DFT results

Compound; Case; Method; Remark; Intrinsic-atomic-orbital (IAO) charge of O (ground state) [e]
(111)Si/SiO2 structure; "O atom (bonded to 2 Si at 1.62 to 1.63 Å with an angle of 120°; 2.7 Å from the defect's centre; 5.8 Å into the amorphous SiO2 from the interface) at an O vacancy (charge 0; 5.1 Å into the amorphous SiO2 from the interface) in a stack"; hybrid DFT (HSE06); one small model of the interface; -0.92